First-principles data

Task: estimate the PBE0-D3(BJ) result for the gas-phase reaction Te(SiH3)2 → Te(SiH3) + SiH3.
Answer: Te-Si bond distance to the departing ligand in the reactant complex 2.493 angstrom, Σ(Wiberg-Mayer bond orders) to the leaving ligand 1.03, relaxed stretching force constant of the bond being broken 166 N/m, Q_Bader(L), L = leaving ligand, reactant geometry 0.44 e and vertical bond dissociation energy, electronic energy only 293 kJ/mol